Calculations on BaGa₂Te₂S₂ in #66 (for T = 600 K) with r²SCAN+rVV10 yield a phonon frequency below which 50% of the heat is carried of 37 1/cm and a phonon frequency below which 90% of the heat is carried of 130 1/cm.
With r2SCAN, we obtain for BaRh2Ge4S6 in Pbca (at 300 K) a phonon frequency below which 50% of the heat is carried of 43 1/cm and a phonon frequency below which 90% of the heat is carried of 99 1/cm.
With r2SCAN, we obtain for BiIn₂TaO₈ in #65 (for T = 600 K) a phonon frequency below which 50% of the heat is carried of 73 1/cm and a phonon frequency below which 90% of the heat is carried of 216 1/cm.
Calculations on Ba₃Te₄O₁₁ in #2 (for T = 300 K) with r2SCAN yield a phonon frequency below which 50% of the heat is carried of 26 1/cm and a phonon frequency below which 90% of the heat is carried of 135 1/cm.